Calculated properties

Compound; Symmetry; System; Method; Remark; Result
amorphous Si₃N₄ with surface densities of 4.3 NH₂ and 4.3 NH per nm²; -; reaction N-H* + HBpin → N-B(pin)* + H2 (HBpin = pinacolborane), 1.16 nm² cell, gas at 10 Pa; transition-state theory on ωB97M-V//r2SCAN+rVV10; "r2SCAN+rVV10 missed its lab check on sticking probabilities; its edge-sharing tetrahedra may be unusually reactive; one patch of a glass that a learned potential made; the slab has a lower form"; "activation energy of the reaction from the adsorbed state, from the local Arrhenius slope at 250 °C 1.11 eV; log10[k(250 °C)/s⁻¹] for the adsorbed precursor state reacting 1.7; decadic logarithm of the reverse reaction rate constant, k in s⁻¹, at 250 °C -5.4; base-10 logarithm of the reactive sticking coefficient, 250 °C -8.1"
4H-SiC; -; V_Si-V_Si complex, on the hexagonal site of Si and the quasi-cubic site of Si, net spin 6 μB at charge -2 and 5 μB at charge -3, in a metastable form at charge -2 and -3; r2SCAN; "the same atoms are lower as another defect; the pair isn't bound at some charges"; "configuration-coordinate difference ΔQ between the q = -2 and q = -3 equilibrium geometries 0.64 amu^½ Å; largest atom displacement on changing charge state, -2/-3 0.05 Å"
initially bare m-ZrO₂(1̄11) at an oxygen replacement density of 1.5 nm⁻², with 2 Br taking the place of each O; -; reaction O(surface) + 2 HBr(g) → 2 Br(surface) + H2O(g), 1.33 nm² cell; RPBE//r2SCAN+rVV10; not checked against measurements; "mean reaction energy between zero coverage and this coverage -1.24 eV; mean reaction energy between 0.8 nm⁻² and this coverage -1.10 eV"
ligand-transfer intermediate in the gas-phase reaction RhF₆ + AlCl₃ → RhClF₅ + AlCl₂F; -; quartet, whose only reacting bonds are the old Rh-F and the new Al-F; PW6B95-D3(BJ)//ωB97X-D3(BJ); not checked against measurements; relative enthalpy at 298 K (vs. separated reactants) -231.2 kJ mol⁻¹
zinc blende Al0.75Sc0.25N with Zr on 6.25% of the cation sites and compensating vacancies on 2.08% of the cation sites; -; stress-free, one quasi-random Al32Sc12Zr3N48 cell; HSE06 on r2SCAN+rVV10 geometries; this method missed its lab check; calculated electronic band gap (counting any defect levels) 2.73 eV
H_i in a-In-Ga-Zn-O (In:Ga:Zn = 1:1:2); -; charge -1, with H bonded to Zn at 1.68 Å, In at 1.97 Å, and 2.50 Å from the nearest O; r2SCAN; "a learned potential made the glass; this method's wavenumbers just missed their lab check"; "highest H vibrational frequency in the harmonic approximation 1424 1/cm; net Bader charge of H -0.45 e"
the reaction CCN* → C2* + N* on Si-terminated IrSi(011) (axes b < a < c); -; -; optB88-vdW//rev-vdW-DF2; not checked against measurements; ΔE of reaction with adsorbates at infinite separation 1.29 eV
initially bare α-Al2O3(0001), after adsorbing 2.9 HCl per nm²; -; removal of one surface atom as H2O(g), 1.37 nm² cell; r2SCAN+rVV10; "not checked against measurements; an upper bound"; ΔE_removal at the most favorable site found, with any ligands drawn from the surface 2.97 eV
SiH₃I(ads) → SiH₃(ads) + I(ads) on the Mo(321) surface; -; -; harmonic transition-state theory on rev-vdW-DF2; "this method missed its lab check on barriers; it probably has a faster way to split; no saddle, as the path falls straight to the products; a reactant or product has no intact minimum"; base-10 logarithm of the per-site reverse rate constant in s⁻¹ at 300 °C and unit coverages -7.0
gaseous IrF3; -; name: iridium trifluoride; ωB97X-D3(BJ); -; ZPVE 0.162 eV
the aqueous cleavage of the Si-N bond of Si(OH)3-NH2 (a cluster model of silicon nitride) by water (helped by H2SO4); -; 3 further explicit waters, etchant at 1 mol/L, its parts already together, associative path; PBE0-D3(BJ)/SMD//B3LYP-D4; this method missed its lab check; "Gibbs free energy of the reactant complex relative to the separated reactants at 25 °C -27.2 kJ mol⁻¹; Gibbs energy of activation Δ‡G for TS1 measured from the isolated reactants (formation of the Si-O bond, 25 °C) -8.7 kJ mol⁻¹; Gibbs energy change from the separated reactants to the first intermediate (adduct) at 25 °C -27.7 kJ mol⁻¹; Gibbs energy ΔG of transition state 2 (transfer of hydrogen) relative to the infinitely separated reactants at 25 °C -23.6 kJ mol⁻¹; free energy of intermediate 2 (an adduct) with respect to the isolated reactants at 25 °C -21.1 kJ mol⁻¹; Gibbs free energy change from the isolated reactants to the third transition state (coupled Si-N cleavage and H transfer) at 25 °C -4.8 kJ mol⁻¹"
gaseous ScHEt2; -; name: diethylhydridoscandium; ωB97M-V//ωB97X-D3(BJ); not checked against measurements; "IE_v 8.43 eV; adiabatic ionization potential 7.59 eV; adiabatic electron affinity (rearranged anion) 0.35 eV; anion VDE (rearranged anion structure) 0.71 eV"
monoclinic HfO₂; P2₁/c, monoclinic; Mo_Hf center, charge 0, spin 1, about C1 symmetry, nucleus: Hf with 7 O at 2.04 to 2.24 Å, 3.41 Å from the atom with the most spin; r2SCAN on HSE06 geometries; -; atomic spin population (Voronoi partitioning) 0.002 electrons
CoAl; Pm-3m; free-standing 0.55 nm diameter [100] nanowire, 6 atoms per repeat, as Al3Co3, 300 K, current along the wire; RPBE on rescaled PBEsol geometries; "not checked against measurements; its moments gain little, and may vanish with more k-points"; "G_ball 3.11 G₀; ballistic electrical conductance divided by cross-section area 0.975 ×10¹⁵ S/m²; ballistic conductance per unit area relative to bulk 2.09; electrical conductivity normalized to the bulk value for the same constant relaxation time 1.66; majority-spin ballistic conductance fraction G_maj/(G_maj + G_min) 49 %"
bare TiN(100) slab; -; "reaction HexSH → C6H13S* + H* (by S-H scission, on the surface's metal atoms; HexSH = hexanethiol), 1.16 nm² cell"; RPBE//r2SCAN+rVV10; not checked against measurements; E(adsorbed products) − E(separated reactants), with the surface annealed 0.21 eV
clean (101̄0) surface of AlN; -; "surface N atom (bonded to 3 Al, and to Si of the adsorbate; level with the adsorbate-free surface's top heavy atom) beside reacted SiH4 (split into SiH3 (on N) and H (on Al)), coverage 1.08 per nm²"; r2SCAN ΔSCF on r2SCAN+rVV10 geometries; "its lab check passed, but had no case like this; other products may be lower"; "N 1s binding energy (referenced to the vacuum level of the adsorbate-free surface, calibrated to one measured line) 402.14 eV; N 1s binding energy shift relative to the substrate peak 1.03 eV; N 1s initial-state shift vs. the substrate line 0.71 eV; final-state contribution to the N 1s core-level shift relative to the substrate peak 0.32 eV"
Si; -; As_Si-V_Si complex, net spin 1 μB at charge 0 and 0 μB at charge -1; HISS; "the spin is unsure; such values missed their lab check"; "E_abs for electron photoemission to the conduction band from q = -1 (vertical) 0.69 eV; vertical photoluminescence energy for hole capture at charge -1 0.73 eV; E_abs for hole photoemission to the valence band from q = 0 (vertical) 1.41 eV"
HfO₂ with the monoclinic P21/c structure and 9.38% cationic substitution by Si; -; stress-free, one quasi-random Hf29Si3O64 cell; LDA; -; "tr(ε^S)/3 (static, relative) 17.9; minimum principal value of the static relative permittivity tensor at fixed strain 15.5; intermediate principal value of the clamped static dielectric tensor 18.0; highest principal static relative permittivity at constant strain 20.1"
o-Hf₀.₅Zr₀.₅O₂(100) on a-Al₂O₃; -; "Al atom (bonded to 5 O at 1.81 to 1.98 Å; 2.3 Å into the amorphous Al2O3 from the interface) in a stack"; r2SCAN ΔSCF on HSE06 geometries; "atoms' shifts narrowly missed their lab check; one small model of the interface; the alloy is an ordered stand-in; the frozen core made Al's shifts 12% off in test molecules"; Al 2p core-level shift with respect to the mean binding energy in the a-Al₂O₃ interior 0.56 eV
bare (110) face of tungsten; -; "tetrakis(dimethylamido)hafnium adsorbed on a full inhibitor layer of butanoic acid (bound by nPrCOOH → C4H7O* + O* + ½ H2; 4.0 per nm²), less one molecule per cell,, 1.48 nm² cell"; r2SCAN+rVV10; not checked against measurements; energy change on adsorption of the intact molecule (negative if bound) -1.24 eV
pristine am-InGaZnO₄ surface; -; "N atom (in C2H6N; bonded to 2 C, and to Ga of the surface) of reacted ZrCp(NMe2)3 (split into C9H17N2Zr (on O and Zn) and C2H6N (on Ga)), coverage 0.86 per nm²"; PBEsol ΔSCF on r2SCAN+rVV10 geometries; "its lab check passed, but had no case like this; one small patch, and a learned potential made the glass; other products may be lower"; N 1s binding energy (referenced to the vacuum level of the adsorbate-free surface, calibrated to one measured line) 403.88 eV
amorphous In-Ga-Zn-O (In:Ga:Zn = 2:1:2); -; "Ga atom (neighbours O at 1.83, 1.84, 1.85 and 1.97 Å; nearest metal In at 2.90 Å), defect-free, quenched sample 3"; LAK ΔSCF on r2SCAN geometries; "not checked against measurements; a learned potential made the glass"; Ga 2p chemical shift in binding energy, referenced to the average of all Ga sites in the defect-free film -0.18 eV
production of PF₃⁻ plus Ni(PF₃)₃ by dissociative attachment of a free electron to vapor-phase Ni(PF₃)₄; -; -; PBE0-D3(BJ)//ωB97X-D3(BJ); not checked against measurements; 0 K thermochemical limit for the reaction 1.78 eV
loss of one F atom from adsorbed SiF₃N(CH₃)₂ to the surface, forming SiF₂N(CH₃)₂* and F*, on Si-terminated WSi₂(112) in the tetragonal phase; -; -; optB88-vdW//rev-vdW-DF2; not checked against measurements; ΔE of reaction with adsorbates at infinite separation -1.11 eV